{"compound": "ordered Hf₀.₇₅Zr₀.₂₅Mo₂", "space_group": "R3m, No. 160", "system": "+0.8% isotropic strain within the (0001) plane", "method": "PET-OMAD-S (machine-learned potential)", "energy relative to the unstrained cell [meV/atom]": 1.494, "mean in-plane stress, positive in tension [GPa]": 1.677}
{"compound": "BaSrHfTiO6", "space_group": "Pmmm", "system": "+2% biaxial strain in the (100) plane, other dimensions held", "method": "HSE03", "computed band gap [eV]": 3.54}